Calculated properties

Q: What does HSE06 give for Cu3SbTe3 [R-3]?
A: The complexity factor of the holes in HSE06 is 7.4, the hole mass in HSE06, in the lightest direction is 0.32 mₑ, the hole mass in HSE06, in the heaviest direction is 0.96 mₑ, the least vertical distance from the holes' band to the next, near its edge, in HSE06 is 0.01 eV, the assured complexity factor of the holes in HSE06 is 7.4 and the assured density-of-states mass of the holes in HSE06 is 1.55 mₑ.

Q: What does HSE06 give for InAl2P3 [Cc]?
A: The complexity factor of the holes in HSE06 is 2.0, the hole mass in HSE06, in the lightest direction is 0.44 mₑ, the hole mass in HSE06, in the heaviest direction is 1.08 mₑ, the least vertical distance from the holes' band to the next, near its edge, in HSE06 is 0.02 eV, the assured complexity factor of the holes in HSE06 is 2.0 and the assured density-of-states mass of the holes in HSE06 is 1.06 mₑ.